DFT results

compound	symmetry	system	lab value	functional	remark	result
Rb2TeBr2Cl2I2	C2/m	-3% uniaxial strain along [010]	-	GW (G0W0 from PBEsol)	-	calculated energy band gap 3.27 eV
MgSc3Ni2	P4/mmm	-	-	PET-OMat-S (machine-learned potential)	-	elastic stiffness constant C44 44.87 GPa; ν_VRH 0.288; v_L (polycrystal) 5.337 km/s; polycrystalline transverse sound velocity 2.912 km/s; Debye temperature derived from elastic moduli 365.5 K
carbon disulfide	Cmce, #64	-	-	HSE06+D3	doubtful	average electron effective mass 1.44 mₑ
ScNi5	P6/mmm	-	-	vdW-DF-C09	doubtful: it includes the strain energy of another functional's geometry	formation enthalpy -0.27 eV/atom
gallium phosphide	R-3m, #166	+1.5% shear strain between [11-20] and [1-100]	unstrained GaP (phase not stated): band gap = 2.2 eV (indirect, at 0 or 4 K)	PBE0@PBE	-	calculated energy band gap 1.99 eV
Co3 Ni3 Ru2 Ta2 Ti2	Cm, #8	-	-	DFT (PBEsol)	-	average volume per atom 12.8 A^3/atom
bcc Fe	Im-3m	-	-	PBEsol+DMFT	-	max. long-lived d moment (PM state) 1.633 Bohr magnetons; maximum instantaneous local moment of a d shell 2.272 Bohr magnetons
Cd1 Pb2 S3	I4/mmm, #139	+1.5% biaxial strain in the (110) plane, other dimensions held	-	DFT (PBEsol)	doubtful: the gap is so narrow that the bands may be crossed or inverted	calculated smallest direct gap 0.859 eV